First-principles data

When CoPt2Al4 (space group R-3m) is calculated with DFT-r2SCAN, the 3d-projected electron count per Co site in the occupied bands is 8.0, the Co 3d-band center vs. EF (occupied states) is -1.90 eV, the 5d-projected electron count per Pt site in the occupied bands is 9.0, the Pt 5d-band center vs. EF (occupied states) is -4.78 eV, the 3p-projected electron count per Al site in the occupied bands is 2.2 and the Al 3p-band center vs. EF (occupied states) is -4.42 eV.
We ran r2SCAN+rVV10 on PaS6SrU (space group P-31c, trigonal) and found that its 3p-projected electron count per S site in the occupied bands is 4.5 and its occupied S 3p band center relative to the valence band maximum is -1.96 eV.
We ran DFT-r2SCAN on Hf8C4ON3 (space group R-3m) and found that its 2p-projected electron count per N site in the occupied bands is 4.2 and its N 2p-band center vs. EF (occupied states) is -5.26 eV.
When Pd2PtCu5 (space group I4/mmm) is calculated with DFT-r2SCAN, the 4d-projected electron count per Pd site in the occupied bands is 9.4, the Pd 4d-band center vs. EF (occupied states) is -2.68 eV, the 5d-projected electron count per Pt site in the occupied bands is 9.3, the Pt 5d-band center vs. EF (occupied states) is -3.09 eV, the 3d-projected electron count per Cu site in the occupied bands is 9.8 and the Cu 3d-band center vs. EF (occupied states) is -2.36 eV.
We ran r2SCAN+rVV10 on Cl6Cs2KZr (space group Fm-3m, cubic) and found that its 5p-projected electron count per Cs site in the occupied bands is 6.0, its occupied Cs 5p band center relative to the valence band maximum is -10.14 eV, its 3p-projected electron count per K site in the occupied bands is 5.8, its occupied K 3p band center relative to the valence band maximum is -14.92 eV, its 4d-projected electron count per Zr site in the occupied bands is 2.3 and its occupied Zr 4d band center relative to the valence band maximum is -4.11 eV.
We ran DFT-r2SCAN on ordered Ni7Ga0.5Al0.5 (space group P4/mmm, tetragonal) and found that its 3p-projected electron count per Al site in the occupied bands is 2.5 and its Al 3p-band center vs. EF (occupied states) is -4.37 eV.
When LaMgSi2Zn2 (space group P-3m1, trigonal) is calculated with DFT-r2SCAN, the 5d-projected electron count per La site in the occupied bands is 2.5, the La 5d-band center vs. EF (occupied states) is -2.78 eV, the 4f-projected electron count per La site in the occupied bands is 0.2, the La 4f-band center vs. EF (occupied states) is -1.71 eV, the 3d-projected electron count per Zn site in the occupied bands is 9.9 and the Zn 3d-band center vs. EF (occupied states) is -8.14 eV.
We ran DFT-r2SCAN on La2IrZn3Ga4 (space group P-4m2) and found that its 3d-projected electron count per Zn site in the occupied bands is 9.9, its Zn 3d-band center vs. EF (occupied states) is -7.60 eV, its 4s-projected electron count per Ga site in the occupied bands is 1.3, its Ga 4s-band center vs. EF (occupied states) is -6.58 eV, its 4p-projected electron count per Ga site in the occupied bands is 2.5 and its Ga 4p-band center vs. EF (occupied states) is -2.84 eV.
When CeAu3Al7 (space group R-3c) is calculated with DFT-r2SCAN, the 3p-projected electron count per Al site in the occupied bands is 2.2 and the Al 3p-band center vs. EF (occupied states) is -3.70 eV.
We ran r2SCAN+rVV10 on C18H18N2O8 (space group P-1, triclinic) and found that its 2p-projected electron count per C site in the occupied bands is 2.6, its occupied C 2p band center relative to the valence band maximum is -4.68 eV, its 1s-projected electron count per H site in the occupied bands is 0.6, its occupied H 1s band center relative to the valence band maximum is -5.43 eV, its 2p-projected electron count per O site in the occupied bands is 4.7 and its occupied O 2p band center relative to the valence band maximum is -3.33 eV.
When Co3Hf2Ni (space group R-3m, rhombohedral) is calculated with DFT-r2SCAN, the 5d-projected electron count per Hf site in the occupied bands is 3.2, the Hf 5d-band center vs. EF (occupied states) is -2.83 eV, the 3d-projected electron count per Co site in the occupied bands is 7.8, the Co 3d-band center vs. EF (occupied states) is -2.70 eV, the 3d-projected electron count per Ni site in the occupied bands is 8.8 and the Ni 3d-band center vs. EF (occupied states) is -2.37 eV.
When CuHfPdRh (space group Pmmm, orthorhombic) is calculated with DFT-r2SCAN, the 3d-projected electron count per Cu site in the occupied bands is 9.7 and the Cu 3d-band center vs. EF (occupied states) is -3.62 eV.
We ran DFT-r2SCAN on BiHo2Li3Se6 (space group C2/m, monoclinic) and found that its 5d-projected electron count per Ho site in the occupied bands is 1.8, its 6s-projected electron count per Bi site in the occupied bands is 2.0, its occupied Bi 6s band center relative to the valence band maximum is -9.76 eV, its 6p-projected electron count per Bi site in the occupied bands is 2.2, its 4p-projected electron count per Se site in the occupied bands is 4.8 and its occupied Se 4p band center relative to the valence band maximum is -1.82 eV.
We ran DFT-r2SCAN on GeRh3Sr2 (space group R-3m, rhombohedral) and found that its 4d-projected electron count per Rh site in the occupied bands is 8.6, its Rh 4d-band center vs. EF (occupied states) is -1.96 eV, its 4s-projected electron count per Ge site in the occupied bands is 1.5, its Ge 4s-band center vs. EF (occupied states) is -9.11 eV, its 4p-projected electron count per Ge site in the occupied bands is 3.1 and its Ge 4p-band center vs. EF (occupied states) is -3.18 eV.
When C2LaMn2 (space group Fddd, orthorhombic) is calculated with DFT-r2SCAN, the 5d-projected electron count per La site in the occupied bands is 2.2, the 4f-projected electron count per La site in the occupied bands is 0.2, the La 4f-band center vs. EF (occupied states) is -2.38 eV, the 3d-projected electron count per Mn site in the occupied bands is 5.6, the Mn 3d-band center vs. EF (occupied states) is -2.87 eV and the 2p-projected electron count per C site in the occupied bands is 3.4.
We ran r2SCAN+rVV10 on Cl4CsHgTl (space group P21/m, monoclinic) and found that its 5p-projected electron count per Cs site in the occupied bands is 6.0, its occupied Cs 5p band center relative to the valence band maximum is -6.52 eV, its 6s-projected electron count per Tl site in the occupied bands is 1.9, its occupied Tl 6s band center relative to the valence band maximum is -2.91 eV, its 6p-projected electron count per Tl site in the occupied bands is 0.8 and its 5d-projected electron count per Hg site in the occupied bands is 9.9.
When CMg2Sc2 (space group R-3m, rhombohedral) is calculated with DFT-r2SCAN, the 3d-projected electron count per Sc site in the occupied bands is 1.8, the Sc 3d-band center vs. EF (occupied states) is -2.00 eV, the 2p-projected electron count per C site in the occupied bands is 3.5 and the C 2p-band center vs. EF (occupied states) is -2.39 eV.
When Tl2TiCl2F4 (space group C2/m) is calculated with DFT-r2SCAN, the 3p-projected electron count per Cl site in the occupied bands is 5.4, the occupied Cl 3p band center relative to the valence band maximum is -1.68 eV, the 2p-projected electron count per F site in the occupied bands is 5.5 and the occupied F 2p band center relative to the valence band maximum is -3.40 eV.
We ran r2SCAN+rVV10 on C11H18EuI2N4O3 (space group P-1) and found that its 2p-projected electron count per N site in the occupied bands is 3.2, its occupied N 2p band center relative to the valence band maximum is -6.05 eV, its 1s-projected electron count per H site in the occupied bands is 0.6, its occupied H 1s band center relative to the valence band maximum is -7.33 eV, its 5d-projected electron count per Eu site in the occupied bands is 1.0 and its occupied Eu 5d band center relative to the valence band maximum is -5.09 eV.
We ran DFT-r2SCAN on F10Gd3Rb (space group P63mc, hexagonal) and found that its 4p-projected electron count per Rb site in the occupied bands is 6.0, its occupied Rb 4p band center relative to the valence band maximum is -6.73 eV, its 5d-projected electron count per Gd site in the occupied bands is 0.9, its occupied Gd 5d band center relative to the valence band maximum is -2.33 eV, its 4f-projected electron count per Gd site in the occupied bands is 7.0 and its occupied Gd 4f band center relative to the valence band maximum is -0.61 eV.
We ran DFT-r2SCAN on AsIr4La2Sb3 (space group P-4m2, tetragonal) and found that its 5s-projected electron count per Sb site in the occupied bands is 1.5, its Sb 5s-band center vs. EF (occupied states) is -10.59 eV, its 5p-projected electron count per Sb site in the occupied bands is 3.2, its Sb 5p-band center vs. EF (occupied states) is -4.39 eV, its 4s-projected electron count per As site in the occupied bands is 1.6 and its As 4s-band center vs. EF (occupied states) is -11.96 eV.
When In5GaF8 (space group I-4) is calculated with DFT-r2SCAN, the 5s-projected electron count per In site in the occupied bands is 1.6, the occupied In 5s band center relative to the valence band maximum is -1.83 eV, the 5p-projected electron count per In site in the occupied bands is 0.7, the occupied In 5p band center relative to the valence band maximum is -3.04 eV, the 4s-projected electron count per Ga site in the occupied bands is 0.4 and the occupied Ga 4s band center relative to the valence band maximum is -7.90 eV.
When MnNbO6Zr (space group P42nm, tetragonal) is calculated with r2SCAN+U, the 2p-projected electron count per O site in the occupied bands is 4.9 and the occupied O 2p band center relative to the valence band maximum is -3.35 eV.
When Cr4NiTi9 (space group P63/mmc, hexagonal) is calculated with DFT-r2SCAN, the 3d-projected electron count per Ti site in the occupied bands is 2.9, the Ti 3d-band center vs. EF (occupied states) is -1.36 eV, the 3d-projected electron count per Cr site in the occupied bands is 5.2, the Cr 3d-band center vs. EF (occupied states) is -1.79 eV, the 3d-projected electron count per Ni site in the occupied bands is 8.8 and the Ni 3d-band center vs. EF (occupied states) is -3.00 eV.